Calculated properties

Calculations on LaPd3Si [P4mm] with DFT-PBEsol yield a ΔE<sub>f</sub> of -0.90 eV atom⁻¹.
Calculations on Ti<sub>7</sub>Ta<sub>2</sub>O<sub>7</sub>N<sub>2</sub> [Amm2, orthorhombic] with DFT-r2SCAN yield a ΔE<sub>f</sub> of -2.47 eV atom⁻¹.